Simulation summary

| Formula | Space group | Method | Remark | Mean electron effective mass [electron masses] |
|---|---|---|---|---|
| O₃PbRu | P2₁/m | r2SCAN+D3(BJ) | doubtful | 2.90 |
| MgSnGeO3 | Cm | r²SCAN | - | 0.58 |